{"compound": "Al1 Ir1 Sc2", "space_group": "P4/mmm, tetragonal", "system": "(1 1 0) facet, 11.6 Å thick film", "method": "r2SCAN+rVV10", "WF [eV]": 4.1}
{"compound": "Al3 Co2", "space_group": "I4/mmm, tetragonal", "method": "PBEsol", "bulk modulus [GPa]": 161}